Simulation summary

| Compound | Space group | Case | Functional | Remark | Result | expt. |
|---|---|---|---|---|---|---|
| Mg-Rh-Pd-In compound Mg₃Rh₂PdIn₃ | P6̄2m | - | DFT-r2SCAN | - | resistivity ρ at 300 K 17.3 μΩ-cm | - |
| Ag₂SiTe₃ | P2₁/c | - | SevenNet-0 (machine-learned potential) | - | bulk modulus 25 GPa | - |
| Ba2BeN2 | I4/mmm | +1.5% uniaxial strain along [100], other dimensions held | DFT-r2SCAN | doubtful | average high-frequency dielectric constant 5.726; mean long-wavelength refractive index 2.393 | - |
| lithium silver tantalum sulfide LiAgTa₂S₆ | R3 | - | DFT-r2SCAN | - | volume 19.8 Å^3/atom | - |
| Li₉NS₃ | Pm3̄m | - | DFT-r2SCAN | - | ΔE_f -1.22 eV per atom | - |
| Ti-Al compound TiAl₂ | Cmmm | - | DFT-PBEsol | - | density of electronic states g(E) within roughly 0.2 eV on either side of the Fermi level 0.444 states/eV per atom; direction-averaged Drude plasma frequency 3.357 eV; direction-averaged ρλ 19.39 10⁻¹⁶ Ω m² | - |
| Zn2Cd2SSe2Te | P1 | - | DFT-PBEsol | - | ρ 5.475 g/cc; average nearest-neighbor distance 2.455 angstrom; unit-cell parameter a 5.913 angstrom; cell parameter along the b axis 5.925 angstrom; c-axis lattice parameter 7.139 angstrom; average distance between Zn and its 4 nearest neighbours 2.463 angstrom | - |
| In₅C₃N | P6₃mc | - | DFT-PBEsol | - | ΔE_f 0.78 eV per atom | - |
| WC-type MoN | P-6m2 | +2.25% shear strain between [1-100] and [11-20] | DFT-r2SCAN | - | lowest Γ-point phonon frequency excluding acoustic modes (imaginary reported as negative) 497.0 cm-1 | - |
| A15 Mo₃Si | - | - | DFT-PBEsol | - | ΔE_f -0.37 eV per atom | formation enthalpy -125.2 kJ/mol, or -0.3244 eV/atom (single crystal, 298 K) |
| calcium nickel gold nitride Ca₂NiAuN | P4/mmm | - | BLYP | - | ΔE_f -0.92 eV per atom | - |
| GaAgSSe | R3m | - | r²SCAN+D3(BJ) | without LO-TO splitting | ω_max(Γ) 341 cm-1 | - |
| GaRh₂YBC | Fmm2 | - | OFR2 | - | volume 14.4 Å^3/atom | - |
| Hf2ZrTaSi2 | Fmm2 | - | PET-OMAD-S (machine-learned potential) | - | lowest Γ-point phonon frequency excluding acoustic modes (imaginary reported as negative) 99.76 cm-1 | - |
| Pt-Cu-Al compound PtCu₂Al | F4̄3m | - | HSE12s | - | bulk modulus 162 GPa | - |
| Sr₃Se₂Te | P3̄m1 | - | PBEsol+D3 | - | ΔE_f -1.96 eV per atom | - |